Simulation summary

Compound	Case	Theory	Remark	Result
H-terminated Si(110)	reaction SiCl2(g) + H* → SiHCl2* (insertion in a surface bond) at a surface Si atom, 1.25 nm² cell	ωB97M-V//r2SCAN+rVV10	not checked against measurements	activation energy with respect to the adsorbed reactant 0.80 eV; transition state energy with respect to the isolated reactants 0.42 eV; activation energy of the reverse reaction 2.12 eV; energetic span δE, max(Ej − Ei) with state j after state i 0.80 eV
methylated amorphous SiO2 (a model of SiOCH), with 2.8 Si-CH3 and 1.4 OH per nm²	reaction O-H* + PH3 → O-PH2* + H2, 1.45 nm² cell	optB88-vdW//r2SCAN+rVV10	r2SCAN+rVV10 missed its lab check on barriers; one patch of a glass that a learned potential made; the slab may have a lower form	energy barrier with respect to the adsorbed state 2.97 eV; TS energy relative to separated reactants 2.46 eV
Cl-saturated Si(001)-(2×1) surface	reaction BH3(g) + Cl* → BH2* + HCl(g) (exchange with a surface group; the two bonds swap partners) at a surface Ge atom next to Si, 2.36 nm² cell	r2SCAN+rVV10	not checked against measurements	ΔE‡ relative to the adsorbed reactants 1.75 eV; ETS relative to the separated reactants 1.43 eV; activation barrier for the reverse reaction, starting from the adsorbed products 1.49 eV; overall barrier height including desorption, max(Ej − Ei) over all states i and later states j 1.75 eV
β-Si3N4(0001), surface coverage 6.0 NH2 nm⁻² and 6.0 NH nm⁻²	reaction N-H* + W(NtBu)2(NMe2)2 → N-W(NtBu)2(NMe2)* + HNMe2 (first ligand exchange), 1.50 nm² cell	r2SCAN+rVV10	this method missed its lab check on barriers	activation energy with respect to the adsorbed reactant 0.90 eV; transition state energy with respect to the isolated reactants 0.07 eV; Ea,rev (from adsorbed products) 0.69 eV; energetic span δE, max(Ej − Ei) with state j after state i, desorption included 0.90 eV
native oxide of tungsten, modeled as amorphous WO3 with 4.1 OH per nm²	reaction O-H* + RuCp2 → O-Ru(C5H5)* + CpH (RuCp2 = bis(cyclopentadienyl)ruthenium), 1.46 nm² cell	optB88-vdW//r2SCAN+rVV10	r2SCAN+rVV10 missed its lab check on barriers; an approximate top, which may be no true saddle; one patch of a glass that a learned potential made	energy barrier with respect to the adsorbed state 1.13 eV; TS energy relative to separated reactants 0.00 eV